zincite (ZnO), lithium interstitial defect adjacent to a sulfur substitutional on oxygen, charge +1, atom: S with 4 Zn at 2.25 to 2.27 Å and 1 Li at 2.57 Å, part of the defect; r2SCAN; ground-state partial charge on sulfur from Bader analysis -1.01 e
sapphire (Al2O3), lanthanum substitutional on aluminum, net charge +2, spin quantum number 1, approx. C1 local symmetry; HSE06; total aluminum spin population -0.03 electrons; total lanthanum spin population 0.05 electrons; total oxygen spin population 1.98 electrons
clean (110) surface of tungsten, reaction [C5H14NSi]* + SiH2I2 → I* + [C5H14NSi]SiH2I* at a full inhibitor layer of (dimethylamino)trimethylsilane (bound by SiMe3(NMe2) → SiC5H14N* + ½ H2; 2.0 per nm²), simulation cell cross-section 1.48 nm²; optB88-vdW//r2SCAN+rVV10 (remark: not checked against measurements; a product has no bond to the surface, and might desorb; other bonds change too); energy of the adsorbed products relative to the separated reactants -1.98 eV
beta-Si3N4 [No. 176], hydrogen interstitial defect, charge state -1, free-carrier scattering neglected, directionally averaged; HSE06 (partly with r2SCAN force constants) + T-matrix and Boltzmann transport (remark: the same calculation in r2SCAN missed its lab check on dopants that give free carriers; the defect's scattering is probably a little low; this method makes the pure crystal's conductivity far too high); lattice thermal conductivity (LTC) with 1 × 10^17 defects/cm^3 at room temperature 204 W/(m K); phonon heat conductivity for 1 × 10¹⁸ defects per cubic centimetre at room temperature 203 W/(m K); lattice heat conductivity for 1 × 10¹⁹ defects per cubic centimeter at room temperature 193 W/(m K); lattice thermal conductivity at room temperature for a defect concentration of 1 × 10²⁰ cm⁻³ 140 W/(m K); κ_lat(300 K) at a defect concentration of 1×10²¹ cm⁻³ 63.7 W/(m K)
gaseous Si2Cl6⁻, doublet, anion of: hexachlorodisilane (HCDS); ωB97X-D3(BJ); zero-point energy correction 0.288 eV; harmonic frequency of the softest vibrational mode 20 cm^-1; highest harmonic frequency ω_max 561 cm^-1
elementary step *NiCl2 + *Al → *AlCl + *NiCl on the Al–Ni-terminated (110) surface of NiAl; rev-vdW-DF2; Ni–Cl distance in the transition state, breaking bond 2.19 Å; Cl-Al bond length in the transition state (forming bond) 3.24 Å; absolute value of the transition-state imaginary frequency, frozen slab 75 cm^-1; q_Bader(ads) at the TS -0.68 e; zero-point energy correction to the forward activation energy -0.01 eV
reaction Ti(cyclo[CCHCHCHCH])(Cp)* → Ti(Cp)* + cyclo[CCHCHCHCH]* on Si-terminated C49-TiSi2(021) (axes a < c < b); optB88-vdW//rev-vdW-DF2 (remark: the same calculation in rev-vdW-DF2 missed its lab check; the surface itself rearranges); reaction barrier measured from the adsorbed reactant 1.07 eV
Ir/TiN/Ir via interface, fcc Ir(111) on both sides, with 6 atomic planes of rock-salt TiN(001), stack listed bottom to top, 16:11:16 surface unit cells, maximum strain 2.4%, twist between close-packed rows of successive crystals 4° then 4°, leads twinned; r2SCAN (remark: an idealized interface); net Bader charge of the lower Ir normalized to interface area -3.8 e/nm²; areal Bader charge density of the TiN 7.5 e/nm²; σ_Bader(Ir, top) -3.8 e/nm²
WClBr⁻(g) → WBr(g) + Cl⁻(g); ωB97M-V//ωB97X-D3(BJ) (remark: not checked against measurements; a ground state's spin is unsure; the ion may have a lower form); ΔE of dissociation at 0 K 2.84 eV
Cu [Fm-3m], cleavage through a sheet of Al on Cu sites in the (111) plane, 4.52 Al per nm² or 1 per 4 primitive cells of the plane, neutral cell, cut between atomic planes 2.06 Å apart; PBEsol on rescaled r2SCAN geometries (remark: not checked against measurements); ideal work of separation to form two relaxed surfaces 3.11 J/m^2
6-atom Cu nucleus on H-terminated Si(111) (1 H per top Si), most stable 3D or vertical isomer; r2SCAN+rVV10; d_min(Cu-Cu) in the cluster 2.31 Å; closest contact with a surface H atom 1.60 Å; μ_spin(cluster), Hirshfeld 0.0 μB; adhesion energy of the cluster to the support, without cluster relaxation energy (positive = attractive) 4.02 eV
polar o-ZrO2 with 6.25% of the cations replaced by Ge, in-plane lattice fixed to the polar phase's (111) plane at 0% biaxial strain, most stable orientation of this phase, one Zr30Ge2O64 special quasirandom structure; HSE06 on r2SCAN+rVV10 geometries (remark: not checked against measurements); ΔE relative to the polar Pca2_1 film 0.0 meV per formula unit